Task: estimate the r2SCAN meta-GGA result for Pb2NbTaO6 (P4/mmm) (at 12 GPa).
Answer: DOS within ~0.2 eV of EF 0.391 states/eV per atom

Q: What does vdW-DF2 give for Nb6Au7 (R-3m) (on the lattice of Nb6Ni7)?
A: The theoretical band gap is 0.00 eV.

Task: estimate the PBEsol+DMFT result for tetragonal TaVSi2As2 (P4mm, No. 99) (under biaxial strain of +3.6% in the (110) plane, other dimensions fixed).
Answer: theoretical band gap 0.00 eV

Q: What does DFT (PBEsol) give for orthorhombic CdPtSi (Pnma, No. 62)?
A: The atomic volume is 16.6 Å^3/atom.

Task: estimate the r²SCAN+SOC result for tetragonal LaOs2Cd2C (P4/mmm, No. 123).
Answer: enthalpy of formation 0.08 eV per atom

Task: estimate the optB88-vdW result for tetragonal TaTiMoPd (P4mm, No. 99).
Answer: DOS within ~0.2 eV of EF 0.807 states/eV per atom and ⟨vF⟩ 3.458 10⁵ m/s

Task: estimate the DFT (PBEsol) result for monoclinic V5Pd7 (C2/m, No. 12).
Answer: enthalpy of formation -0.24 eV per atom

Task: estimate the PET-MAD-S 1.6 (machine-learned potential) result for triclinic Zn2Ge2AsP2Sb (P1, No. 1).
Answer: bulk elastic modulus 66 GPa

Q: What does DFT-LDA give for brookite (titania)?
A: The theoretical minimum direct band gap is 2.176 eV.
When it is measured, the band gap is 3.2 eV (brookite, direct).

Task: estimate the DFT (PBEsol) result for monoclinic SnPbCd6Se6Te2 (Pm, No. 6).
Answer: mean Cd-site bond distance (CN = 6) 2.870 Å

Task: estimate the r2SCAN meta-GGA result for tetragonal Ag3SiTe4 (I-42m, No. 121).
Answer: DOS within ~0.2 eV of EF 0.595 states/eV per atom

Q: What does DFT (PBEsol) give for monoclinic AlTi (C2/m, No. 12)?
A: The DOS within ~0.2 eV of EF is 1.002 states/eV per atom.